First-principles data

crystal; space group; system; theory; remark; result
first transition state in the aqueous oxidation of the Si-H bond of SiH(GeH3)2-H (a cluster model of SiGe) by H2O2 with F⁻; -; "3 further explicit waters, etchant at 1 mol/L, its parts already together, multistep oxidation; at this point: Si-O forms and 2 H transfers"; ωB97M-V/SMD//B3LYP-D4; -; "Si-H Wiberg bond order (bond to the leaving group) 0.94; intrinsic atomic orbital charge on the central Si 0.38 e; intrinsic atomic orbital charge on the leaving H -0.14 e; Si-O Wiberg bond order (forming bond) 0.18"
hydroxylated (0001) surface of α-Al2O3 with a bridging OH density of 15.3 nm⁻²; -; Mg atom (bonded to 2 C, and to 3 O of the surface) of intact adsorbed Mg(EtCp)2, adsorbed at an areal density of 0.73/nm²; r2SCAN ΔSCF on r2SCAN+rVV10 geometries; "not checked against measurements; partly dissociated, with a bond stretched by over 18%"; "core-level Mg 2p3/2 binding-energy shift (relative to Mg bonded to 10 C in gaseous Mg(EtCp)2) -2.55 eV; initial-state part of the Mg 2p3/2 shift (relative to Mg bonded to 10 C in gaseous Mg(EtCp)2) -1.63 eV; final-state (screening) part of the Mg 2p3/2 shift (relative to Mg bonded to 10 C in gaseous Mg(EtCp)2) -0.92 eV"
H interstitial in 5:1:6 (In:Ga:Zn) amorphous In-Ga-Zn oxide; -; structure 3, 162 atoms per cell; HSE06 (relaxed in HSE06) + transition-state theory with r2SCAN prefactors; "a learned potential made the glass; the activation energy is too high, to judge by measurements"; log10 of the defect's diffusivity in cm²/s (charge +1, at 100 °C) -17.9
lanthanum interstitial in hydrogenated SiCN glass, 39 at.% hydrogen; -; charge state 0, averaged over the lowest-energy site in each cell; r2SCAN+rVV10 on r2SCAN geometries; "not checked against measurements; the glass is a bond-switching model"; solution energy (against bulk La) -0.59 eV
4H-SiC; P63mc; C on Si's site next to N on C's site, 4H polytype, charge 0, spin 1/2, on the hexagonal site of C and the quasi-cubic site of Si, about Cs symmetry, nucleus: C with 3 C at 1.57 Å, part of the defect and with the most spin; r2SCAN on HSE06 geometries; -; net spin on the atom (in its Voronoi cell) 0.596 electrons
gas-phase abstraction Ru(chd)(CO)3 + Br → Ru(cyclo[CH2CHCHCHCHCH])(CO)3 + HBr; -; chd: 1,3-cyclohexadiene; transition-state theory with Eckart tunneling on PW6B95-D3(BJ)//ωB97X-D3(BJ); "not checked against measurements; overstated, as the saddle lies below the reactants"; "log10 of the rate constant in cm³ molecule⁻¹ s⁻¹ (100 °C, high-pressure limit) -9.7; log10 of the rate constant in cm³ molecule⁻¹ s⁻¹ (200 °C, high-pressure limit) -9.9; log10 of the rate constant in cm³ molecule⁻¹ s⁻¹ (300 °C, high-pressure limit) -10.1; log10 of the rate constant in cm³ molecule⁻¹ s⁻¹ (400 °C, high-pressure limit) -10.3"
vapor-phase conversion of SnCl2 and SiH2Cl2 into SnHCl and SiHCl3 by exchange of ligands; -; -; ωB97M-V//ωB97X-D3(BJ); not checked against measurements; "reaction enthalpy at 298 K 51.8 kJ/mol; Gibbs energy of reaction at 100 °C and 1 bar 53.2 kJ/mol; Gibbs energy of reaction at 200 °C and 1 bar 53.4 kJ/mol; Gibbs energy of reaction at 300 °C and 1 bar 53.5 kJ/mol; Gibbs energy of reaction at 400 °C and 1 bar 53.6 kJ/mol"
reaction TiCpCl3* + H* → TiCpCl2* + HCl* on Al-terminated γ-TiAl(110) precovered with 6.6 H per nm²; -; lateral cell area: 1.37 nm²; rev-vdW-DF2; "this method missed its lab check on clean surfaces' barriers; the layer has a lower arrangement that the search missed; the path's real top is probably higher; only an estimate, as no saddle converged; it binds differently on the clean surface; the clean surface's value is doubtful"; energy of the transition state less that on the clean surface, both relative to the gas 0.09 eV